Calculated properties

When the reaction ZrCp(NMe2)3 → Zr(C5H5)(NMe2)2* + NMe2* (ZrCp(NMe2)3 = (cyclopentadienyl)tris(dimethylamido)zirconium) at a full inhibitor layer of butanethiol (bound by BuSH → C4H9S* + ½ H2; 6.1 per nm²), less one molecule per cell, on clean tungsten (110) surface (supercell area 1.48 nm², p<sub>gas</sub> = 10 Pa) is calculated with transition-state theory on r2SCAN+rVV10 (remark: not checked against measurements; a surface atom is drawn up, over an unknown barrier; from a constrained structure, not a true saddle; the reference layer relaxed to a lower form; with estimated vibrations), the log10 of the attempt frequency for reaction from the adsorbed state in s⁻¹ at 250 °C is 8.5 and the log10 of the surface reaction rate constant relative to the adsorbed state, k in s⁻¹, T = 250 °C is -51.0.